Simulation summary

* reaction Ru(PhEt)(chd)* → Ru(PhEt)* + chd* on Ru(0001) precovered with 3.8 NH per nm², 1.59 nm² cell, PhEt: ethylbenzene, chd: 1,3-cyclohexadiene: harmonic transition-state theory on rev-vdW-DF2 (remark: this method missed its lab check on clean surfaces' barriers; the path may rise further; only an estimate, as no saddle converged; may be too fast, as any rise to the separated fragments isn't counted) log10 of the forward rate constant in s⁻¹ at 200 °C -6.3, log10 of the forward rate constant in s⁻¹ at 300 °C -3.1, log10 of the forward rate constant in s⁻¹ at 400 °C -0.9, log10(reaction probability per collision from the gas) at 300 °C, site blocking by the layer ignored -9.6
* dissociation of adsorbed SiH2Cl2 into adsorbed SiHCl2 and H on the Br-covered, Si-terminated Mo3Si(110) surface (7.4 Br nm⁻²), lateral cell area: 1.35 nm²: harmonic transition-state theory on optB88-vdW//rev-vdW-DF2 (remark: the same calculation in rev-vdW-DF2 missed its lab check on clean surfaces' barriers; the saddle has no imaginary mode on a rigid slab; the layer rearranges into a higher form than its reference, and a lower one may exist) log10 of the forward rate constant in s⁻¹ at 200 °C -2.0, log10 of the forward rate constant in s⁻¹ at 300 °C 0.4, log10 of the forward rate constant in s⁻¹ at 400 °C 2.0, log10(reaction probability per collision from the gas) at 300 °C, site blocking by the layer ignored -12.3